First-principles data

The recoil ejection of SiH from the surface of hydrogen-terminated silicon (110) surface with one H on each topmost atom (kick 25° from the outward normal at a random open azimuth to the group SiH as a whole, which has 3 Si-Si bonds to the surface and whose Si lies 1.22 Å below the highest atom, 1.25 nm² cell at 0 K, one trajectory after a recoil of 11.61 eV) was studied in r2SCAN molecular dynamics, where its restoring force on SiH at 66.26 fs equals 0.81 eV/Å, its restoring force on SiH at 81.82 fs equals 0.88 eV/Å and its restoring force on SiH at 100.91 fs equals 0.51 eV/Å.